Crystal & Space group & Case & Functional & Remark & Anisotropic component (A∥ − A_iso)/2 of the ⁹¹Zr hyperfine tensor [MHz] \\
\hline
monoclinic zirconia & P21/c, No. 14 & complex of an oxygen-site vacancy and a lanthanum substitutional on zirconium, charge +2, spin 1/2, on the O site with 3 Zr at a mean 2.09 Å, about C1 symmetry, nucleus: Zr with 6 O at 1.98 to 2.15 Å, 2.15 Å from the atom with the most spin & PBEsol on HSE06 geometries & the isotropic part lacks core polarization & 0.00 \\
HZO & Pc, No. 7 & complex of a nitrogen substitutional on oxygen and a nitrogen substitutional on oxygen, polar orthorhombic phase, Hf and Zr in alternate (001) planes, charge +1, spin 1/2, on the O site with 1 Hf and 2 Zr at a mean 2.11 Å and the O site with 1 Hf and 2 Zr at a mean 2.11 Å, about C1 symmetry, nucleus: Zr with 6 O at 2.11 to 2.34 Å and 1 N at 2.19 Å, 3.03 Å from the atom with the most spin & PBEsol on HSE06 geometries & the isotropic part lacks core polarization & -8.78 \\
baddeleyite-type hafnium oxide & - & complex of a zirconium substitutional on hafnium and a titanium substitutional on hafnium, charge -2, spin 1, about C1 symmetry, nucleus: Zr with 7 O at 1.96 to 2.31 Å, part of the defect, 3.91 Å from the atom with the most spin & HSE06 & hardly checked against measurements for such a metal; the isotropic part lacks core polarization & 0.42 \\